Calculations on TiTaO4 (space group C2/m) with DFT-r2SCAN yield an average first-shell bond length around the Ta site of 1.791 Å. With MACE-MPA-0 (machine-learned potential), we obtain for delafossite AgInO2 (space group R-3m) a lowest optical phonon frequency at Γ (imaginary shown as negative) of 74.25 cm⁻¹. With PET-OMat-S (machine-learned potential), we obtain for LaMn2SiN (space group Cmcm) a G_H of 69.46 GPa, a Young's modulus E in the Hill approximation of 180.7 GPa, an isotropic Poisson ratio (VRH) of 0.300, an aggregate compressional wave velocity V_P of 6.091 km s⁻¹, an aggregate shear-wave velocity V_S of 3.253 km s⁻¹ and a Debye temperature from elastic constants of 441.4 K. Calculations on YRhC (space group P42/mmc) (at the lattice parameters of YCoC) with PET-OMat-S (machine-learned potential) yield a bulk modulus B of 205 GPa. With DFT-r2SCAN, we obtain for Zr5Te4 (space group I4/m) ((001) biaxial strain, ε = +1.6%) a relative change in the (001) interplanar spacing of -1.294 %. With DFT-PBEsol, we obtain for HfNb11 (space group Immm) a theoretical energy gap of 0.00 eV. With MACE-MPA-0 (machine-learned potential), we obtain for Ni3AgSb2Bi (space group Cm) an E_f of -0.04 eV per atom. Calculations on HfV2N3 (space group P21/m) with DFT-HSE06 yield a density of states N(E) averaged over approximately E_F ± 0.4 eV of 0.117 states/eV per atom. Calculations on CaH2S2 (space group P-3m1) with DFT-r2SCAN yield a theoretical energy gap of 3.79 eV. Calculations on CoNiCu (space group P4/nmm) with DFT-r2SCAN yield a theoretical energy gap of 0.00 eV. Calculations on Ni2CuSe6 (space group C2/m) with HSE03 yield a theoretical energy gap of 0.00 eV. Calculations on MoTe2F (space group R-3m) with DFT-r2SCAN (remark: doubtful: a missing or small moment may come from starting with too little spin, or none) yield a volume per atom of 23.2 Å³ per atom. Calculations on HfVSeTe3 (space group Pm) with DFT-PBEsol (remark: doubtful: it includes the strain energy of another functional's geometry) yield an E_f of -0.64 eV per atom. With PET-OMat-S (machine-learned potential), we obtain for MgMnZn (space group P4/nmm) (remark: doubtful: it relaxed to a cell whose proportions differ from the given one's by over 8%) a volume per atom of 16.0 Å³ per atom. Calculations on ZrCu3S4 (space group P-43m) (-1.5% biaxial (001) strain at constant perpendicular cell length) with DFT-PBEsol yield a density of states N(E) averaged over approximately E_F ± 0.2 eV of 0.909 states/eV per atom, an energy relative to the unstrained structure of 3.711 meV/atom and an average of the two in-plane principal stresses (tension taken as positive) of -1.616 GPa. Calculations on PtNb2S4Se2 (space group C2/m) (+2.4% biaxial (010) strain at constant perpendicular cell length) with rVV10 yield a density of states N(E) averaged over approximately E_F ± 0.2 eV of 0.191 states/eV per atom, an energy relative to the unstrained structure of 8.292 meV/atom and an average of the two in-plane principal stresses (tension taken as positive) of 2.463 GPa. Calculations on CaAl2As2 (space group R-3m) with DFT-HSE06 yield a theoretical E_g (direct) of 1.630 eV. Calculations on Sc4Ag2AuAl (space group R-3m) with HSEsol+SOC yield a theoretical energy gap of 0.00 eV. With DFT-r2SCAN, we obtain for HgZn4S2Te3 (space group R3m) (+1% biaxial strain in the (0001) plane) a length of lattice vector a of 4.221 Å, a c-axis lattice parameter of 51.39 Å, a mass per unit volume of 5.712 g/cm3, a mean nearest-neighbour (NN) spacing of 2.495 Å, a shortest Hg nearest-neighbour distance of 2.765 Å and a longest Hg–X distance (X = first-shell neighbor) of 2.772 Å. With PBEsol+SOC, we obtain for anti-ThCr2Si2-type Dy2BiO2 (at 2.5 GPa) a density of states N(E) averaged over approximately E_F ± 0.2 eV of 2.301 states/eV per atom, a largest local magnetic moment (spin contribution) of 4.659 μ_B and a largest orbital moment magnitude on any atom of 2.884 μ_B. With DFT-HSE06, we obtain for Sc3Cu4 (space group I4/mmm) ((001) biaxial strain, ε = -1.6%) a volume per atom of 16.4 Å³ per atom. Calculations on ZrVS2Se2 (space group P-6m2) with DFT-r2SCAN (remark: doubtful: it includes the strain energy of another functional's geometry) yield an E_f of -1.09 eV per atom. Calculations on MgSc2SiSe6 (space group R-3) with SevenNet-0 (machine-learned potential) yield an E_f of -1.10 eV per atom. Calculations on Fe2Co2In (space group R-3m) with DFT-r2SCAN yield an aggregate compressional wave velocity V_P of 5.338 km s⁻¹, an aggregate shear-wave velocity V_S of 2.885 km s⁻¹ and a Debye temperature from elastic constants of 406.7 K.